First-principles data

Li2MgC2O6 (R-3m, #166) by DFT (PBEsol) (remark: without LO-TO splitting) → top zone-centre optical mode 1467 1/cm